Simulation summary

We ran HSE on the magnesium zinc telluride Mg4ZnTe5 (space group R3m, #160) and found that its theoretical least direct gap is 2.50 eV.

We ran r²SCAN on LiY3SiS7 (space group P6_3, #173) and found that its magnetic moment is 0.00 μB per atom.